Simulation summary

Task: estimate the r2SCAN+rVV10 result for the band of the antisymmetric deformation of CH3 bonded to Si (4 modes per cell) at the reacting site after the step N-H* + SiMe3(NMe2) → N-SiMe2(NMe2)* + CH4 on NH2/NH-terminated β-Si3N4(0001) (6.0 NH2 nm⁻², 6.0 NH nm⁻²) (slab model with a cell area of 1.5 nm²) (remark: such values missed their lab check in r2SCAN+rVV10; the product may have lower forms).
Answer: mean harmonic wavenumber weighted by IR intensity 1453 1/cm and harmonic wavenumber with deuterium substituted for hydrogen 1046 1/cm

Q: What does r2SCAN+rVV10 give for the band of the antisymmetric Hf-Cl stretch of Cl bonded to Hf (one mode per cell) at the reacting site before the step O-HfCl3* + H2S → O-HfCl2(SH)* + HCl (earlier: HfCl4 binds at O-H and loses Cl as HCl) on hydroxylated (101) face of α-cristobalite SiO2 with 4.9 OH nm⁻² present as single silanols (slab model with a cell area of 1.6 nm²) (remark: such values missed their lab check in r2SCAN+rVV10; less sure, as it couples to atoms that were held)?
A: The ν̃_harm is 355 1/cm and the harmonic wavenumber with deuterium substituted for hydrogen is 353 1/cm.

Task: estimate the r²SCAN result for Zr-site Si paired with an interstitial H atom in baddeleyite (zirconium dioxide) (charge +1, C1 symmetry, local vibrational mode: the 4th highest of 6, mainly a stretch of O-Si) (remark: its lab check passed, but had no case like this).
Answer: ν_harm 882 1/cm, ω_harm (defect ²⁸Si → ³⁰Si) 877 1/cm and ¹⁸O-labelled mode wavenumber in the harmonic approximation (label replacing one ¹⁶O at 1.64 Å from the Si of the defect) 851 1/cm

Task: estimate the r2SCAN+rVV10 result for a loss peak (mostly the Ge-H stretch of GeH2 bonded to two Si; the higher in wavenumber of 2 such) in the infrared difference spectrum (after less before, reacting groups only, field normal to the surface, 20 cm-1 line width) of the step H* + H* → H2(g) (with both atoms from the first of two neighbouring top atoms that aren't dimerised (SiH-H and GeH-H); each site atom also has an outer H) on H-capped (001) face of silicon with 2×1 periodicity (slab model with a cell area of 2.4 nm²) (remark: the product may have lower forms).
Answer: ν̃_harm 2122 1/cm